Calculated properties

With HSE06, we obtain for MoPd3 (P63/mmc) a mean density of states in a window of roughly ±0.2 eV centred on E_F of 0.631 states/eV per atom, a modulus of rigidity (Hill average) of 84.35 GPa, a Young's modulus (Voigt–Reuss–Hill average) of 225.4 GPa, an elastic modulus C11 of 361.7 GPa, an elastic modulus C12 of 197.5 GPa and an elastic modulus C13 of 137.6 GPa.
With PBEsol, we obtain for monoclinic intermetallic Fe₂Rh₃Pt₂ (C2/m, #12) (on the lattice of Ir2Rh3Pt2) a mean density of states in a window of roughly ±0.2 eV centred on E_F of 1.246 states/eV per atom, a spin polarization near the Fermi level of -0.49 % and a largest atomic spin magnetic moment of 3.046 Bohr magnetons.
With r2SCAN, we obtain for trigonal intermetallic CoCu₂ (P-3m1, #164) a mean density of states in a window of roughly ±0.2 eV centred on E_F of 0.546 states/eV per atom, an average band velocity magnitude at E_F of 5.294 10⁵ m/s, a spin polarization near the Fermi level of -52.16 % and a largest atomic spin magnetic moment of 1.949 Bohr magnetons.
Calculations on rhombohedral intermetallic Nb₄W₂CoPt (R-3m, #166) with PBEsol yield a mean density of states in a window of roughly ±0.2 eV centred on E_F of 0.943 states/eV per atom, a spin polarization near the Fermi level of -1.45 % and a largest atomic spin magnetic moment of 1.152 Bohr magnetons.
Calculations on trigonal cobalt platinum palladium silicide CoPtPd₂Si₅ (P3m1, #156) (+3% uniaxial strain along [0001], other dimensions held) with rMS-RPBEl yield a mean density of states in a window of roughly ±0.2 eV centred on E_F of 0.353 states/eV per atom.
With r²SCAN+D3(BJ)-ATM, we obtain for rhombohedral ordered Sc₂Cd₀.₅Zn₀.₅Cu (R-3m, #166) a mean density of states in a window of roughly ±0.2 eV centred on E_F of 0.707 states/eV per atom.
Calculations on orthorhombic intermetallic Zr₂MnRh (Cmmm, #65) with r2SCAN yield a mean density of states in a window of roughly ±0.2 eV centred on E_F of 0.337 states/eV per atom.
Calculations on trigonal intermetallic Ir₇RhNi₂ (P3m1, #156) (-1.5% uniaxial strain along [0001]) with PBEsol (remark: doubtful: the average over energy may be far from the value at the Fermi level itself, and can even change the other way) yield a mean density of states in a window of roughly ±0.2 eV centred on E_F of 1.334 states/eV per atom.
With PBEsol, we obtain for rhombohedral intermetallic Y₄Zn₃Ga (R-3m, #166) (at 3 GPa) a mean density of states in a window of roughly ±0.2 eV centred on E_F of 0.961 states/eV per atom.
With r2SCAN, we obtain for orthorhombic intermetallic NiAg₄ (Immm, #71) (on the lattice of AuAg4) a mean density of states in a window of roughly ±0.2 eV centred on E_F of 0.561 states/eV per atom, a modulus of rigidity (Hill average) of 19.26 GPa, a Young's modulus (Voigt–Reuss–Hill average) of 52.88 GPa, a Poisson's ratio (Voigt–Reuss–Hill average) of 0.373, a longitudinal sound speed in the polycrystalline material of 3.177 km/s and a speed of sound (shear waves, polycrystal) of 1.431 km/s.
With WC, we obtain for tetragonal intermetallic PtPd₂Tl (P4/mmm, #123) a mean density of states in a window of roughly ±0.2 eV centred on E_F of 0.909 states/eV per atom and an average band velocity magnitude at E_F of 3.247 10⁵ m/s.
With LDA, we obtain for Rh2Al3 (I4/mmm) a mean density of states in a window of roughly ±0.2 eV centred on E_F of 0.549 states/eV per atom.
With LDA, we obtain for tetragonal copper silver phosphide Cu₅AgP (P4/mmm, #123) a mean density of states in a window of roughly ±0.2 eV centred on E_F of 0.322 states/eV per atom.
With r2SCAN, we obtain for trigonal molybdenum chromium gallium carbide MoCrGaC (P-3m1, #164) a mean density of states in a window of roughly ±0.2 eV centred on E_F of 0.691 states/eV per atom.
Calculations on Ti3Mo4 (I4/mmm) (-0.8% biaxial strain in the (001) plane) with PBEsol yield a mean density of states in a window of roughly ±0.2 eV centred on E_F of 1.053 states/eV per atom, a strain energy of 2.174 meV per atom and a mean biaxial stress (tension positive) of -2.869 GPa.
With LDA, we obtain for trigonal ZrSn₂Se₅Te (P3m1, #156) (on the lattice of Sn2TiSe5Te) a mean density of states in a window of roughly ±0.2 eV centred on E_F of 0.182 states/eV per atom.